Simulation summary

Task: estimate the r2SCAN result for AuPb2O2I (R-3m, No. 166).
Answer: electron effective mass 0.47 mₑ